Calculated properties

| compound | method | remark | log10 kb (s⁻¹ per site, unit coverages) at 300 °C |
|---|---|---|---|
| decomposition of CH3CH(CH2)NC(CH3)NCH(CH3)CH3* into CH3CH(CH2)NC(CH2)NCH(CH3)CH3* and H* over Ni/Si-terminated NiSi(010) (lattice constants ordered b < a < c) | harmonic transition-state theory on optB88-vdW//rev-vdW-DF2 | the same calculation in rev-vdW-DF2 missed its lab check on barriers; the surface itself rearranges | 4.8 |